Formula & Symmetry & Case & Method & Remark & Result \\
\hline
nitrogen-deficient layered hexagonal Al$_{0.67}$Sc$_{0.33}$N (no buckling allowed) with Zn at a cation fraction of 12.5% compensated by vacancies at 4.17% of the nitrogen positions & - & 0 GPa, Al$_{26}$Sc$_{16}$Zn$_6$N$_{46}$ quasirandom supercell, single configuration & DFT-r2SCAN & not checked against measurements & lattice constant a 3.470 Å; lattice constant c 4.300 Å \\
[Co(C$_6$H$_5$O$_7$)(H$_2$O)$_3$] species in an aqueous medium & - & octahedral, singlet, ligand bound by 1 alcohol O and 2 carboxyl O, protonated at carboxyl O; ligand, in any protonation state: citrate & B3LYP-D4/C-PCM with no outer waters & - & bond length from Co to the ligand's alcohol O 1.842 Å; shortest bond length from Co to the ligand's carboxyl O 1.869 Å; longest bond length from Co to the ligand's carboxyl O 1.874 Å; shortest bond length from Co to water 1.965 Å; longest bond length from Co to water 1.985 Å \\
amorphous indium gallium zinc oxide with an atomic ratio of In:Ga:Zn = 1:3:2 & - & Zn atom (bonded to 5 O; 2.71 Å from the defect) at interstitial H (charge -1; as H on metal; nearest metals Zn at 1.6 Å, Ga at 2.2 Å, Zn at 2.7 Å, Ga at 2.9 Å and In at 3.0 Å) & DFT-r2SCAN & such values missed their lab check; a learned potential made the glass; usually not the lowest form at this charge & quadrupole coupling C_Q of ⁶⁷Zn 22.1 MHz; field-gradient asymmetry η 0.75 \\
tetragonal (P42/nmc) ZrO2 with N on 6.25% of the anion sites and compensating vacancies on 3.12% of the O sites & - & stress-free, Zr32O58N4 cell & DFT-r2SCAN & the same calculation in r2SCAN+rVV10 missed its lab check; the polar phase is strongly distorted; a more distorted form of the stress-free polar phase is lower & energy relative to the polar Pca21 phase -17.1 meV per formula unit \\
clean Ge0.875Sn0.125(001)-2×1, strained to the lattice of Ge (−1.9%) & - & reaction BH3(g) → BH2* + H* (dissociative adsorption) at the two atoms of one dimer (bare Ge and bare Ge), 2.56 nm² cell & r2SCAN+rVV10 & one random arrangement of the alloy; other bonds change too & zero-point correction to the reaction energy (from the separated reactants to the product) 0.06 eV \\
Hf-alloyed SrTiO$_3$ perovskite with 1 Hf on the Ti sublattice per 4 formula units & - & (110) film coherently strained to SrRuO$_3$, space group P1 & DD-PBE0 on r2SCAN+rVV10 geometries & not checked against measurements; for one orientation of the dopants & computed band gap 3.9 eV \\
AlRu & Pm-3m, #221 & Cu substituting for Ru at the (110) antiphase boundary, R = 1/2[1-11], after in-plane sliding away from the ideal structure & DFT-r2SCAN & not checked against measurements & segregation energy (on the site nearest the fault plane, negative if bound) 0.496 eV; segregation energy (on the lowest site near the fault, negative if bound) -0.016 eV \\
amorphous Ga-Zn oxide (Ga:Zn = 1:5) & - & Ga atom (bonded to 4 O; 3.97 Å from the defect) at an O vacancy holding one H (charge -1; as H on metal; the missing O was bonded to 4 Zn; nearest metals Zn at 1.8 Å, Zn at 1.8 Å, Zn at 2.2 Å, Zn at 2.7 Å and Zn at 3.3 Å) & DFT-r2SCAN & such values missed their lab check; a learned potential made the glass; metals trap two of the electrons, and in HSE06 such forms are almost never as stable as charge +1 & quadrupole coupling C_Q of ⁷¹Ga -16.8 MHz; field-gradient asymmetry η 0.12 \\
the gas-phase dissociative ionization e⁻ + TaF(NH2) → Ta(NH2) + F⁺ + 2 e⁻ & - & - & CCSD(T)//ωB97X-D3(BJ) & not checked against measurements; a ground state's spin is unsure & thermochemical threshold energy at 0 K 23.85 eV \\
O vacancy in the vicinity of the a-InGaZnO$_4$/a-Al$_2$O$_3$ interface & - & distance from interface 1 into the amorphous Al$_2$O$_3$: 5.1 Å & HISS & one site in one model; one charge is only metastable; the same calculation in HSE06 missed its lab check & transition level above valence band of amorphous InGaZnO4 (+1/0) 4.06 eV \\
reaction in which H$_2$O$_2$ oxidizes the Si-Si bond of the silicon model cluster Si(SiH$_3$)$_2$F-SiH$_3$ in water & - & stepwise oxidation mechanism, 3 additional explicit waters, etchant concentration 1 mol/L & LC-ωPBE-D3(BJ)/SMD//B3LYP-D4 & this method missed its lab check & Gibbs energy of the reactant complex relative to the separated reactants (25 °C) 29.0 kJ/mol; Gibbs energy of the intermediate relative to the separated reactants (adduct, 25 °C) 48.7 kJ/mol; Gibbs energy of the second transition state relative to the separated reactants (Si-O forms, Si-Si breaks, O-O breaks and H transfer, 25 °C) 87.3 kJ/mol; Gibbs energy of the product complex relative to the separated reactants (25 °C) -486.3 kJ/mol \\
cleavage of the Zr–O bond by HF in water for the ZrF$_3$-OZr(OH)$_3$ cluster model of ZrO$_2$ & - & pathway with the entering group first bound to the metal, at 1 M etchant with 3 more explicit waters & r2SCAN-D4/SMD//B3LYP-D4 & this method missed its lab check; the change with temperature is unreliable; another path, with a much lower barrier, may be taken instead; the metal has fewer neighbors than in many solids, so may react far more easily than its film; the metal may hold too few waters; ωB97M-V's barriers on metals are below measured ones; forms with a further bridge, which can be much lower, were left out & log10 of the Eyring rate per bond in s⁻¹ (80 °C, 1 mol/L of etchant) 5.2 \\
metal-insulator-metal stack (amorphous Al$_2$O$_3$, TiN(001) electrodes, O excess of 5.2 atoms/nm²) & - & O atom (bonded to 3 Al at 1.78 to 1.82 Å; 2.7 Å from the defect's centre; 3.8 Å into the amorphous Al2O3 from the electrode's outer plane) at an O vacancy (3.9 Å into the amorphous Al2O3 from the electrode's outer plane) in a stack & LAK ΔSCF on r2SCAN geometries & atoms' shifts narrowly missed their lab check; one small model of the interface; the stack has a lower, rebuilt form; the shift's zero is unsure by a few tenths of an eV & core-level O 1s binding-energy shift (relative to the mean line 3 to 5.5 Å from the metal in the amorphous Al2O3 without the defect) 1.04 eV \\
SiCl$_3$ on Ir(111) & - & - & rev-vdW-DF2 & this method missed its lab check & formation energy (against HCl(g), SiH4(g) and H2(g)) -4.20 eV \\
α-quartz SiO2 & P3221 & B on Si's site next to interstitial Cu, charge +1, C1 symmetry, local vibrational mode: the 2nd highest of 3, mostly of atoms other than the defect's B, in a phonon gap & DFT-r2SCAN & - & share of the mode's kinetic energy (on the defect's B) 0.06 \\
reaction RhCp(CO)2* → Rh(CO)2* + (Cp)* on Rh(111) precovered with 3.8 NH per nm² & - & 1.57 nm² surface supercell & rev-vdW-DF2 & this method missed its lab check on clean surfaces' barriers; DFT didn't follow the whole path & activation barrier from the adsorbed reactant 0.48 eV; energy of the transition state relative to the gas-phase reactant -2.40 eV \\
gaseous MoCl3Br & - & name: bromotrichloromolybdenum & binary-encounter-Bethe (BEB) theory on Hartree-Fock orbitals with an ωB97M-V threshold & not checked against measurements; Hartree-Fock's electronic state may differ from DFT's & electron-impact ionization rate coefficient (Maxwellian electrons, kT = 2 eV) 3.6e-16 m³/s; electron-impact ionization rate coefficient (Maxwellian electrons, kT = 3 eV) 3e-15 m³/s; electron-impact ionization rate coefficient (Maxwellian electrons, kT = 5 eV) 2.1e-14 m³/s; electron-impact ionization rate coefficient (Maxwellian electrons, kT = 10 eV) 1.1e-13 m³/s \\
hydroxylated wurtzite ZnO(10-10), with 3.0 terminal OH, 3.0 bridging OH and 3.0 H2O per nm² & - & band of the torsion of OH2 bonded to Zn (mixed with the bend of OH bonded to Zn; 4 modes per cell), 1.3 nm² cell & r2SCAN+rVV10 & such values missed their lab check in r2SCAN+rVV10 & harmonic wavenumber (intensity-weighted mean) 809 cm-1; harmonic wavenumber with D in place of H 582 cm-1 \\
amorphous Al$_2$O$_3$ with 7.2 OH/nm² & - & reaction ZnEt2 → ZnEt* + Et* (ZnEt2 = diethylzinc), 1.11 nm² slab cell, gas phase at 10 Pa & transition-state theory on rev-vdW-DF2//r2SCAN+rVV10 & this method missed its lab check on sticking probabilities; a higher saddle may lie on the way; a lower path may exist; one patch of a glass that a learned potential made; other bonds change too; the product can fall back, so it assumes a further step that takes 1 s; the product is barely a minimum; the slab has a lower form; with estimated vibrations & log10 of the net rate per site in s⁻¹, ignoring competing reactions (150 °C) -18.9; log10 of the net rate per site in s⁻¹, ignoring competing reactions (250 °C) -18.1; log10 of the net rate per site in s⁻¹, ignoring competing reactions (350 °C) -17.5; log10 of the net rate per site in s⁻¹, ignoring competing reactions (450 °C) -17.0 \\
CH$_3$CH$_2$NHCH$_3$ on Ni(111) & - & - & detailed balance with unit sticking on r2SCAN+rVV10//rev-vdW-DF2 & the same calculation in rev-vdW-DF2 missed its lab check on binding energies & log10 of the desorption rate constant in s⁻¹ (200 °C) 3.9; log10 of the desorption rate constant in s⁻¹ (300 °C) 6.2; log10 of the desorption rate constant in s⁻¹ (400 °C) 7.8 \\
wurtzite AlN co-doped with In (4.17% of cation sites) and Y (4.17% of cation sites) & - & 0 GPa, Al$_{44}$In$_2$Y$_2$N$_{48}$ quasirandom supercell, single configuration & r2SCAN+rVV10 & - & static permittivity perpendicular to c (at fixed strain) 8.26; static permittivity along c (at fixed strain) 9.81 \\
PhSH adsorbed on β-Si3N4(0001) with 6.0 NH2 and 6.0 NH per nm² & - & non-dissociative adsorption, θ = 0.67 nm⁻² & r2SCAN+rVV10 & not checked against measurements & adsorption energy (negative if bound) -0.56 eV \\
the gas-phase ion-pair formation e⁻ + NbEtCl4 → NbCl4⁻ + C2H5⁺ + e⁻ & - & - & PBE0-D3(BJ)//ωB97X-D3(BJ) & not checked against measurements & thermochemical threshold energy at 0 K 7.12 eV \\
MgO & Fm-3m & La on Mg's site & r2SCAN with HSE06 band edges & a further charge may be stable; this method missed its lab check & highest stable charge 1 e; lowest stable charge 0.00 e \\